EAM (force field) gives PtAgCu2 [Cmmm] (remark: doubtful: it relaxed to a cell whose proportions differ from the given one's by over 8%; without LO-TO splitting) a top optical phonon of 250 cm-1.
GGA-PBEsol predicts that rhombohedral C3In4 [#166] (remark: without LO-TO splitting) has a top optical phonon of 538 cm-1.
r2SCAN+D3(BJ) predicts that rhombohedral I2Lu2Pb [#166] ((0001) in-plane biaxial strain of -1.5%) (remark: without LO-TO splitting) has a top optical phonon of 146 cm-1.
GGA-PBEsol gives Cr3N2 [R-3m] (remark: without LO-TO splitting) a top optical phonon of 651 cm-1.
GGA-PBEsol gives B2 AuMg [#221] ((001) in-plane biaxial strain of +1.5%) (remark: without LO-TO splitting) a top optical phonon of 203 cm-1.
PET-OMat-S (machine-learned potential) gives tetragonal Al3CCo8 [#89] (remark: without LO-TO splitting) a top optical phonon of 521 cm-1.
PET-MAD-S 1.6+D3(BJ) (machine-learned potential) predicts that rhombohedral Bi2S3Sb2Te3 [#166] ([1-100], [0001] shear strain component = +4.5%) (remark: without LO-TO splitting) has a top optical phonon of 247 cm-1.
vdW-DF2 predicts that orthorhombic Na3S2Se2Ta [#42] (remark: without LO-TO splitting) has a top optical phonon of 410 cm-1.
rVV10 predicts that trigonal Mo4STe7 [#156] (-3% [0001] uniaxial strain, lateral dimensions fixed) (remark: without LO-TO splitting) has a top optical phonon of 348 cm-1.
MACE-MPA-0 (machine-learned potential) predicts that rhombohedral Al2Cd2O5 [#160] (remark: without LO-TO splitting) has a top optical phonon of 607 cm-1.
GGA-PBEsol predicts that tetragonal Ag3GeS4 [#121] (remark: without LO-TO splitting) has a top optical phonon of 351 cm-1.
PET-OMat-S (machine-learned potential) predicts that cubic AlIrRuZr [#216] (remark: without LO-TO splitting) has a top optical phonon of 272 cm-1.
r²SCAN predicts that orthorhombic Co6NbSn3Zr2 [#71] (remark: without LO-TO splitting) has a top optical phonon of 238 cm-1.
r²SCAN predicts that tetragonal As2BaCu2 [#129] ([001], [100] shear strain component = +2.4%) (remark: without LO-TO splitting) has a top optical phonon of 190 cm-1.
r²SCAN predicts that tetragonal SSe3Sr4 [#123] (remark: without LO-TO splitting) has a top optical phonon of 226 cm-1.
rev-vdW-DF2 predicts that HfSe2 [R-3m] (at 0.5 GPa) (remark: without LO-TO splitting) has a top optical phonon of 215 cm-1.